Simulation summary

am-InGaZnO$_4$, Zn atom (bonded to 4 O; 3.78 Å from the defect) at an O vacancy (charge +2; the missing O was bonded to 1 Ga and 3 Zn; nearest metals Zn at 2.1 Å, Zn at 2.6 Å, Zn at 2.7 Å, Ga at 2.9 Å and In at 3.5 Å) by DFT-r2SCAN (remark: not checked against measurements; a learned potential made the glass; without the cell's charged background, about 0.2 eV higher per unit of positive charge; with the core hole its sign may differ) → initial-state contribution to the Zn 1s binding energy shift from the average over Zn atoms in the defect-free film 0.53 eV, Zn 1s binding energy shift in the initial-state approximation, relative to the same atom without the defect 0.09 eV